Calculated properties

We ran transition-state theory on r2SCAN+rVV10 on an isolated O$_{2}$ molecule on unsupported graphene with a V$_{6}$ pore (one hexagon removed) lined by 6 N atoms in place of C (remark: not checked against measurements; rough, by a factor of ten or more; no tunnelling) and found that its log10 of the rate of crossing the barrier through the sheet in s⁻¹ (per opening, from the gas at 1 bar, 25 °C) is 3.6, its log10 of the prefactor for crossing the barrier through the sheet in s⁻¹ (per opening, from the gas at 1 bar, 25 °C) is 4.3, its log10 of the rate of crossing the barrier through the sheet in s⁻¹ (per opening, from the gas at 1 bar, 400 °C) is 4.6 and its log10 of the prefactor for crossing the barrier through the sheet in s⁻¹ (per opening, from the gas at 1 bar, 400 °C) is 4.9.

We ran transition-state theory on r2SCAN+rVV10 on one CO on free-standing 1L h-BN with a ring hexavacancy (6 edge atoms, one H each) (remark: not checked against measurements; rough, by a factor of ten or more; no tunnelling) and found that its log10 of the rate of crossing the barrier through the sheet in s⁻¹ (per opening, from the gas at 1 bar, 25 °C) is -17.8, its log10 of the prefactor for crossing the barrier through the sheet in s⁻¹ (per opening, from the gas at 1 bar, 25 °C) is 4.2, its log10 of the rate of crossing the barrier through the sheet in s⁻¹ (per opening, from the gas at 1 bar, 400 °C) is -5.0 and its log10 of the prefactor for crossing the barrier through the sheet in s⁻¹ (per opening, from the gas at 1 bar, 400 °C) is 4.8.